We ran HSE06+D3(BJ) on an ultrathin sheet of Nb3WSe8 in Cm, #8 (layer number N = 1) and found that its WF is 5.62 eV.